First-principles data

Within r²SCAN+rVV10, Fe substituting for Ta in a sheet of HfTaS3Se (1 in 6) is found to have a computed max. energy gap near E_F of 0.401 eV and a computed occupied-unoccupied gap of 0.000 eV.
Within DFT (LDA), a neutral Zr vacancy in Zr3MnAl3Si2 (P-62m, #189) (cell size N_atoms = 27) is found to have an electronic density of states near the Fermi level (within about 0.4 eV) of 0.628 states/eV per atom, a spin polarization near E_F of -7.34 %, a net spin magnetic moment per cell of 1.34 μ_B and a largest single-site spin moment (m_max) of 1.716 μ_B.